Computed values

Compound	Symmetry	System	Functional	Result
InAl3As2Sb2	Cm	-	r2SCAN	unit-cell parameter a 15.71 angstrom; b 4.264 angstrom; c-axis lattice parameter 7.361 angstrom
CsKPt2O4	Pm	-	r2SCAN	unit-cell parameter a 5.035 angstrom; b 6.074 angstrom; c-axis lattice parameter 6.462 angstrom
HgZn3Se3Te	Pm	-	HSE06	unit-cell parameter a 7.259 angstrom; b 4.194 angstrom; c-axis lattice parameter 7.280 angstrom; angle β between the conventional lattice vectors a and c 109.6 degrees
Ba2BiInSe5	Cmc2_1	substitutional Ti impurity at the Bi site, doped with 16.7% titanium	HSE06	unit-cell parameter a 4.309 angstrom; b 19.16 angstrom; c-axis lattice parameter 13.33 angstrom; mean distance between the dopant and its 6 nearest neighbours 2.730 angstrom; relative change in volume per atom -1.134 %
tetradymite-type Sb2SeTe2	-	substitutional Hg impurity at the Sb site, sublattice concentration 1/14	rVV10	unit-cell parameter a 4.284 angstrom; c-axis lattice parameter 30.15 angstrom; mean distance between the dopant and its 6 nearest neighbours 3.106 angstrom; relative change in volume per atom -0.717 %
ZrSnS2Te2	P3m1	substitutional Sb impurity at the Sn site (next to 6 Te), sublattice concentration 1/8	r²SCAN+rVV10	unit-cell parameter a 3.833 angstrom; c-axis lattice parameter 25.74 angstrom; mean distance between the dopant and its 6 nearest neighbours 2.933 angstrom; relative change in volume per atom 0.026 %
La3In2	-	(010) film, around 7 Å in thickness	PBEsol	unit-cell parameter a 5.253 angstrom; b 7.887 angstrom; avg. NN distance rNN 3.066 angstrom; z_max − z_min of the atomic positions 6.591 angstrom
HfTa2WSi2	Fmm2	Al substituting for Si, 1 in 12	r2SCAN	unit-cell parameter a 5.066 angstrom; b 8.769 angstrom; c-axis lattice parameter 8.752 angstrom; mean distance between the dopant and its 10 nearest neighbours 2.646 angstrom; relative change in volume per atom 0.540 %
CaMgGa2	Fm-3m	substitutional In impurity at the Mg site, sublattice concentration 1/8	r2SCAN	unit-cell parameter a 6.979 angstrom; mean distance between the dopant and its 8 nearest neighbours 3.051 angstrom; relative change in volume per atom 0.450 %
TiSn3S6Se2	R-3m	substitutional Te impurity at the Se site, sublattice concentration 1/4	r2SCAN	unit-cell parameter a 7.604 angstrom; c-axis lattice parameter 17.45 angstrom; mean distance between the dopant and its 3 nearest neighbours 2.866 angstrom; relative change in volume per atom 1.857 %
clinopyroxene MgGeO3	-	substitutional Ga impurity at the Mg site (site 1 of 2), sublattice concentration 1/8	r2SCAN	unit-cell parameter a 9.601 angstrom; b 8.901 angstrom; c-axis lattice parameter 5.201 angstrom; mean distance between the dopant and its 6 nearest neighbours 2.015 angstrom; relative change in volume per atom 0.344 %
AgCd2GaSe4	Pm	-	r2SCAN	unit-cell parameter a 6.986 angstrom; b 4.182 angstrom; c-axis lattice parameter 7.458 angstrom